First-principles data

| Crystal | Space group | Theory | Result |
|---|---|---|---|
| Cs3Ge2Br3Cl4 | Imm2 | r2SCAN+rVV10 | electrons per atom (filled shells, Cs 5p) 6.0; band centre from the valence band top (filled shells, Cs 5p) -8.47 eV; electrons per atom (filled shells, Ge 4s) 1.9; band centre from the valence band top (filled shells, Ge 4s) -6.85 eV; electrons per atom (filled shells, Ge 4p) 1.7; electrons per atom (filled shells, Br 4p) 5.5 |
| Fe7Ge3 | C2/m | r²SCAN | resistivity times mean free path along worst axis 13.5 ×10⁻¹⁶ Ω m²; spin polarisation of current 63 % |
| LiLaMg11 | C2/m | r²SCAN | resistivity times mean free path along worst axis 31.5 ×10⁻¹⁶ Ω m² |
| Co2Y7Se2 | Imm2 | r²SCAN | resistivity times mean free path along worst axis 212 ×10⁻¹⁶ Ω m² |
| CrGePO | P4/nmm | r²SCAN | field gradient Vzz (Cr) -0.22 ×10²¹ V/m²; field gradient's asymmetry (Cr) 0.21; quadrupole coupling size (Cr) 0.802 MHz; highest NQR line (Cr) 0.404 MHz; field gradient Vzz (Ge) -2.84 ×10²¹ V/m²; field gradient's asymmetry (Ge) 0.04 |
| NbRb2Br2Cl4 | I4/mmm | r2SCAN+rVV10 | electron effective mass 2.10 electron masses |
| TiMg2Y3S8 | R-3m | r²SCAN | mean Bader charge (Y) 2.04 e; mean Bader charge (Mg) 1.69 e; mean Bader charge (Ti) 1.75 e; mean Bader charge (S) -1.41 e |
| Sn4Sr4O11 | P1 | r²SCAN | electron density of states mass 1.2 m_e; effective density of conduction states at 300 K 3.2e+19 per cm³; distance to the next conduction band 1.84 eV; hole mass 0.98 m_e; hole density of states mass 1.5 m_e; effective density of valence states at 300 K 4.4e+19 per cm³ |
| HgCs2Br4 | Pnma | r2SCAN+rVV10 | mean Bader basin volume (Cs) 40.1 Å³; mean Bader basin volume (Hg) 25.9 Å³; mean Bader basin volume (Br) 41.9 Å³ |
| Sn3PdNi2Sc3 | P-62m | r²SCAN | mean interband ε2 from 800 to 2500 nm 23 |
| Ag2ClF2 | Fddd | r2SCAN shifted to the HSE06 gap | refractive index at 589 nm (along a) 1.35; refractive index at 589 nm (along b) 1.85; refractive index at 589 nm (along c) 1.57 |
| PtZrSr | P4/nmm | r²SCAN | field gradient Vzz (Sr) -3.10 ×10²¹ V/m²; field gradient's asymmetry (Sr) 0.00; quadrupole coupling size (Sr) 22.8 MHz; highest NQR line (Sr) 3.81 MHz; field gradient Vzz (Zr) 6.68 ×10²¹ V/m²; field gradient's asymmetry (Zr) 0.00 |